| Formula | Space group | Case | Theory | Remark | Result |
|---|---|---|---|---|---|
| clean Mo(110) surface | - | surface Mo atom (bonded to 10 Mo, and to Cl of the adsorbate; level with the adsorbate-free surface's top heavy atom; one of 3 alike) beside reacted SiH3Cl (split into SiH2 (on Mo), H (on Mo) and Cl (on Mo)), adsorption density 0.89 nm⁻² | r2SCAN on r2SCAN+rVV10 geometries | other products may be lower | Bader charge of Mo (ground state) 0.10 e; Bader charge of Mo (with the core hole, counting its charge) -0.32 e |
| Ru | P6₃/mmc | substitutional Mo (Mo(Ru)), 96-atom host supercell | DFT (r2SCAN) | - | Bader charge of Mo 0.83 e; shortest Mo-Ru distance 2.65 Å; displacement of Mo off the lattice site 0.00 Å; coordination number of Mo 12; relaxation volume 2.0 Å³; lowest principal value of the elastic dipole tensor 3.9 eV |
| bare InP(110) | - | Mo atom (bonded to 6 F, and to P of the surface) of intact adsorbed MoF6, coverage 0.68 per nm² | r2SCAN on r2SCAN+rVV10 geometries | - | Bader charge of Mo (ground state) 2.91 e |